Compound & Case & Theory & Remark & Result \\
\hline
clean Ir(111) & surface Ir atom (bonded to 9 Ir, and to Ti and I of the adsorbate; 0.1 Å above the adsorbate-free surface's top heavy atom; one of 3 alike) beside intact adsorbed TiI4, at a coverage of 0.98/nm² & RPBE ΔSCF on r2SCAN+rVV10 geometries & its lab check passed, but had no case like this; partly dissociated, with a bond stretched by over 18%; at best metastable, as a reacted form is lower & core-level Ir 4f7/2 binding energy (from the Fermi level, calibrated to one measured line) 60.49 eV; core-level Ir 4f7/2 binding-energy shift (relative to the substrate's own line) -0.32 eV \\
α-cristobalite SiO$_2$(101) with 4.9 Q³ silanols/nm² & Ir atom (in a molecule with no bond to the surface; bonded to 9 C) of intact adsorbed (1,3-cyclohexadiene)(methylcyclopentadienyl)iridium, at a coverage of 0.61/nm² & PBEsol ΔSCF on r2SCAN+rVV10 geometries & its lab check passed, but had no case like this; its calibration, in a metal, may not carry over; less sure for a transition metal in a compound & core-level Ir 4f7/2 binding energy (from the vacuum level of the adsorbate-free surface, calibrated to one measured line) 66.66 eV \\